Calculations on H2S adsorbed on 4H-SiC(0001), with one OH on each top Si atom (coverage 1.02 per nm², intact) with r2SCAN+rVV10 (remark: an idealized termination) yield an E$_{def}$,surf of 0.05 eV, an E(adsorbate in adsorbed geometry) − E(relaxed free adsorbate) of 0.00 eV, an interaction energy between the distorted adsorbate and distorted surface of -0.28 eV, a non-local van der Waals contribution to the adsorption energy of -0.12 eV, a ZPE change on adsorption of 0.05 eV and a highest harmonic vibrational frequency of the adsorbate of 2695 cm^-1.